Computed values

| crystal | symmetry | system | functional | remark | work function [eV] |
|---|---|---|---|---|---|
| ZrSnS2Se2 | Pm | sheet, 1 layer | LDA | doubtful | 6.23 |